Computed values

DFT (r2SCAN) run on Co6CrV (#187) finished: ΔHf = 0.1 eV/atom
r²SCAN+rVV10 run on CuSe2 (copper diselenide) (#205) finished: volumetric mass density = 6.49 g/cm³, decomposition energy (negative if stable) = -19 meV atom⁻¹, atomisation energy per atom = 3.32 eV/atom, N(EF) = 0.57 per eV per atom